Calculated properties

We ran HSE on the point defect Pd_Si in 4H-silicon carbide (4H polytype, charge -1, spin 3/2, on the hexagonal site of Si, about C3v symmetry, nucleus: Si with 4 C at 1.87 to 1.89 Å, 6.18 Å from the atom with the most spin, mean of 3 alike) (remark: the isotropic part lacks core polarization) and found that its isotropic ²⁹Si hyperfine coupling a is -2.22 MHz and its axial ²⁹Si hyperfine coupling b (A∥ = a + 2b) is -0.19 MHz.